LDA predicts that tetragonal RuMoNb6 (I4/mmm) (remark: doubtful: it includes the strain energy of another functional's geometry) has an enthalpy of formation of -0.1 eV atom⁻¹.
PET-OMat-S (machine-learned potential) gives orthorhombic Sn2RuLa5 (Pbam) an enthalpy of formation of -0.6 eV atom⁻¹.
TM gives monoclinic Pb7S3Se4 (C2/m) (remark: doubtful: it includes the strain energy of another functional's geometry) an enthalpy of formation of -0.6 eV atom⁻¹.
GAM gives orthorhombic FeScO3 (Pnma) (remark: doubtful: it includes the strain energy of another functional's geometry) an enthalpy of formation of -2.0 eV atom⁻¹.